non-crystalline In–Ga–Zn oxide with [In]:[Ga]:[Zn] = 1:3:2, O atom (bonded to 1 In, 1 Ga and 1 Zn; 2.62 Å from the defect) at an O vacancy (charge +2; the missing O was bonded to 2 In and 2 Zn; nearest metals In at 2.0 Å, In at 2.2 Å, Zn at 2.7 Å, Zn at 3.2 Å and Zn at 3.7 Å) | r²SCAN (remark: such values missed their lab check; a learned potential made the glass) | ¹⁷O NMR quadrupolar coupling parameter C_Q 6.04 MHz | asymmetry η_Q of the quadrupole coupling tensor 0.85
fcc Li, single-crystalline, specularity parameter p = 0, average over crystal orientations | PBEsol + a Boltzmann size-effect model (remark: not checked against measurements) | electrical resistivity at T = 295 K for a square cross-section interconnect line with 5 nm width 29.0 μΩ cm | electrical resistivity at T = 295 K for a square cross-section interconnect line with 10 nm width 19.2 μΩ cm | electrical resistivity at T = 295 K for a square cross-section interconnect line with 20 nm width 14.3 μΩ cm | electrical resistivity at T = 295 K for a square cross-section interconnect line with 50 nm width 11.4 μΩ cm
gaseous WF2(OH), name: difluoro(hydroxo)tungsten | PBE0-D3(BJ)//ωB97X-D3(BJ) (remark: not checked against measurements; a ground state's spin is unsure) | vertical ionisation energy (VIE) 8.56 eV | adiabatic ionization energy 7.74 eV | vertical first electron affinity 0.90 eV | EA_ad 0.96 eV
cubic AlAs, chlorine-on-arsenic substitution (Cl_{As}), q = +2 | PBEsol (partly with r²SCAN force constants) + T-matrix (remark: not checked against measurements; the defect's scattering is probably a little low; a weak resonance can come from the cell's size; rough, as an atom is too loosely held to be harmonic) | resonance frequency for phonon scattering 0.52 THz
gaseous SiH3(iPr) | PBE0-D3(BJ) | Si-L bond length (L bound through H) 1.488 Å | Si-L bond length (L bound through C) 1.883 Å | IAO net atomic charge on the central silicon atom 0.62 e | atoms-in-molecules (AIM) charge of the central Si atom 2.70 e
Mo atom dissolved interstitially in amorphous Al2O3, energetically preferred site of each cell, arithmetic mean over cells | HSE06 on r²SCAN geometries (remark: not checked against measurements; a learned potential made the glass) | (4+/3+) transition level above the valence band 1.82 eV | (3+/2+) triple donor level above the valence band 3.51 eV | (2+/0) transition level above the valence band 4.11 eV
Ru (P6_3/mmc, No. 194), slip by 1/3[1-100] on (0001), 2% biaxial tensile strain in the plane | LDA on r²SCAN geometries (remark: not checked against measurements) | unstable stacking-fault energy, relaxed only along the normal 1102 mJ/m² | generalized stacking fault energy (GSFE) at the end of the slip path, relaxed only normal to the fault plane 754 mJ/m²
Si2ON2 (Cmc21), Au on Si's site | r²SCAN (remark: this charge state isn't settled) | shortest Au–O bond length, q = +1 1.94 Å | off-centre displacement of the Au atom at charge +1 0.37 Å
α-V2O5 (Pmmn) | r²SCAN+rVV10//rev-vdW-DF2 (remark: not checked against measurements; has imaginary modes) | Gibbs formation energy at 200 °C under 1 bar O2, from solid V, harmonic phonons -2.168 eV per atom | Gibbs formation energy at 300 °C under 1 bar O2, from solid V, harmonic phonons -2.104 eV per atom | Gibbs formation energy at 400 °C under 1 bar O2, from solid V, harmonic phonons -2.040 eV per atom
the gas-phase dissociation ZrF4(NHMe2) → ZrF4 + HNMe2 | ωB97M-V//ωB97X-D3(BJ) (remark: not checked against measurements) | bond dissociation energy D_0 1.14 eV
gas-phase electron-impact dissociative ionization Li(OAc) + e⁻ → Li⁺ + OAc + 2e⁻ | ωB97M-V//ωB97X-D3(BJ) (remark: not checked against measurements) | thermochemical threshold at 0 K 10.62 eV
migration of the O atom deeper into IrSi at its Si-terminated (011) surface, axes b < a < c, 1.3 O atoms/nm², from its most stable site up to 2.15 Å deep to that 2.15 to 4.3 Å deep | RPBE + harmonic transition-state theory on rescaled rev-vdW-DF2 geometries and vibrations (remark: not checked against measurements) | log₁₀(k/s⁻¹) at 200 °C 4.2 | log₁₀(k/s⁻¹) at 300 °C 5.8 | log₁₀(k/s⁻¹) at 400 °C 6.9